Simulation summary

Task: estimate the DFT-r2SCAN result for the lead zirconium titanium oxide Pb₄Zr₃TiO₁₂ (I4mm).
Answer: Grüneisen constant of the highest-wavenumber vibration at the Brillouin zone centre 0.43, frequency shift per unit pressure of the highest Gamma-point phonon 3.17 cm⁻¹ per GPa, highest zone-centre vibrational wavenumber excluding the longitudinal-optical (LO) shift 820 cm⁻¹, pressure coefficient of the highest-frequency Raman-active mode 3.17 cm⁻¹ per GPa and bulk modulus under hydrostatic pressure 113 GPa